{"formula": "alpha-GaN", "case": "substitutional Sn on the Ga site neighboring substitutional Sc on the Ga site, charge +1, atom: Sn with 4 N at 2.03 to 2.05 Å, part of the defect", "xc": "HSE06 ΔSCF on r²SCAN geometries", "remark": "such values missed their lab check, which had only other elements", "Sn 3d XPS chemical shift vs. Sn on the Ga site (q = +1) [eV]": -0.03}
{"formula": "a-HfO2/a-InGa3Zn2O8 stack", "case": "O atom (bonded to 1 H at 0.97 Å and 1 In at 2.09 Å with an angle of 106°; bonded to the added H; 2.6 Å into the amorphous InGa3Zn2O8 from the interface) at a Ga vacancy with added 3 H (charge 0; 2.5 Å into the amorphous InGa3Zn2O8 from the interface) in a stack", "xc": "PBEsol ΔSCF on HSE06 geometries", "remark": "atoms' shifts narrowly missed their lab check; one small model of the interface", "O 1s chemical shift relative to the same atom in the absence of the defect [eV]": 0.69, "O 1s binding-energy shift excluding final-state screening, vs. the same atom with no defect [eV]": 0.15, "final-state component of the O 1s CLS vs. the same atom in the defect-free cell [eV]": 0.54}
{"formula": "bare Cu(111) surface", "case": "C atom (in CO; bonded to O, and to 3 Cu of the surface) of the adsorbed product of the step CoCp(CO)2 → Co(C5H5)(CO)* + CO*, surface coverage 1.14 nm⁻²", "xc": "RPBE ΔSCF on r²SCAN+rVV10 geometries", "remark": "not checked against measurements; not fully relaxed in its magnetic state; the product may have lower forms", "C 1s binding energy plus the adsorbate-free surface's work function, minus the 1s binding energy of C bonded to O and Co in gas-phase CoCp(CO)2 [eV]": -2.37}
{"formula": "hydroxylated monoclinic HfO2(-111), with 2.3 terminal OH and 2.3 bridging OH per nm², after 4.6 exchanges per nm² of OH for F", "case": "one impact of a neutral 25 eV Ar atom, incident along the normal, aimed at a point 0.1 Å from the highest Hf atom, on a line that passes 1.88 Å from F 0.6 Å above the top and 0.10 Å from Hf 0.4 Å below the top, slab at 0 K, depths below the host's highest atom, negative above it", "xc": "r²SCAN molecular dynamics", "remark": "the total energy wasn't well conserved; one trajectory, not a mean", "projectile kinetic energy at 39.4 fs [eV]": 9.76, "projectile kinetic energy at 48.5 fs [eV]": 10.99, "projectile kinetic energy at 57.4 fs [eV]": 11.07, "projectile kinetic energy at 66.3 fs [eV]": 11.05}
{"formula": "bilayer of H-WSTe (S-W-Te from the bottom) on H-WSTe (Te-W-S from the bottom) sliding from AbA BcB to AbA CaC stacking", "case": "atomic planes listed from the bottom, A/B/C for anions and a/b/c for cations", "xc": "DFT (LDA)", "remark": "the same calculation in r2SCAN+rVV10 missed its lab check", "Frenkel–Kontorova width of a shear-type domain wall [nm]": 3.72}
{"formula": "low-density amorphous InGaZnO4 (mass density 5.24 g/cm³) containing an O_i defect", "case": "average over sites", "xc": "HSE06 + transition-state theory with r²SCAN prefactors", "remark": "a learned potential made the glass; not checked against measurements; it may sooner change its charge at some sites; a lower hop is often missed", "decimal logarithm of the per-second rate at which the extra oxide ion moves on over the lowest barrier, charge -2, at 100 °C": 0.6, "decimal logarithm of the per-second rate at which the extra oxide ion moves on over the lowest barrier, charge -2, at 250 °C": 4.0, "decimal logarithm of the per-second rate at which the extra oxide ion moves on over the lowest barrier, charge -2, at 400 °C": 5.9}
{"formula": "the reaction MoO2Cl2* → MoO2Cl* + Cl* on Mo(321) precovered with 5.4 Al per nm²", "case": "1.11 nm² cell", "xc": "RPBE//rev-vdW-DF2", "transition-state energy relative to the gas-phase reactant [eV]": -2.66}
{"formula": "In-Ga-Zn oxide (amorphous, 3:1:2 metal atomic ratio)", "case": "O atom (bonded to 1 In and 2 Zn; 3.41 Å from the defect) at interstitial H (charge -1; as H on metal; nearest metals In at 1.9 Å, In at 2.0 Å, Zn at 2.3 Å, Zn at 2.8 Å and In at 3.2 Å)", "xc": "LAK on r²SCAN geometries", "remark": "such values missed their lab check; a learned potential made the glass; usually not the lowest form at this charge", "¹⁷O quadrupole coupling constant (C_Q) [MHz]": 2.99}